Simulation summary

Formula	Space group	System	observed	Functional	Remark	Electron effective mass m* [m₀]
Sn2Zn2P3As	C2	under biaxial strain of -1% in the (010) plane	-	GLLB-SC	-	0.08
HgCd3S4	P3m1	-	-	PBEsol	-	0.07
MgCd2S2Se	Imm2	-	-	PBE	doubtful: the cell isn't fully relaxed	0.15
Lu2YLaO6	Pm	+2% uniaxial deformation along [100], cell otherwise fixed	-	PBEsol	-	0.56
Ge4S3Se5	C2	under biaxial strain of +2% in the (001) plane	-	PBE	doubtful	0.41
Al3TaO7	C2221	-	-	PBE	-	0.78
TiSiC2	P3m1	using the ZrSiC2 cell parameters	-	revTPSS	doubtful	1.20
BaSrH4	P4/mmm	-	-	AM05	-	0.44
RuTiTe	F-43m	-	-	PBE	-	0.65
PZT 50/50 (Pb2ZrTiO6)	Imm2	-	-	PBE	doubtful: the cell's symmetry or starting geometry may have kept it from a lower structure	0.85
lutetium tantalate (LuTaO4)	P-4m2	-	-	PBE	doubtful	0.70
cubic SZO	-	(111) in-plane biaxial strain of +3%, no out-of-plane cell relaxation	-	WC	-	0.49
MoW3S4Se4	P3m1	-	-	GLLB-SC	doubtful	0.59
zirconium oxysulfide (ZrOS)	F-43m	-	-	LDA	-	0.43
39R-silicon carbide	-	[0001] axis strained uniaxially by +2.25%	unstrained SiC (α, P63mc): electron mass = 0.6 m_e (averaged effective mass)	PBEsol	-	0.49
MoW2O9	Cmmm	under biaxial strain of +2% in the (010) plane	-	PBE	doubtful: the gap is so narrow that the bands may be inverted	0.23
Ba3ZrSn2O9	Cmmm	-0.75% biaxial strain in the (001) plane	-	PBE	-	0.30
TiSnPb2O6	Pmm2	-	-	PBE	-	0.81
InGaAl2O6	R3	+1.5% uniaxial strain along [11-20]	-	optB88-vdW	-	0.30
NbTaK2O6	P4mm	-	-	PBEsol	-	0.41
YInScN3	P-3m1	under biaxial strain of +1.5% in the (0001) plane	-	LAK	-	0.46
SnPb4S5	Immm	-	-	r2SCAN	doubtful	0.15
NbTaLiNaO6	R3	-	-	PBE	-	1.41
PbHfBa2O6	P4/mmm	-	-	AM05	doubtful: the gap is so narrow that the bands may be inverted	0.16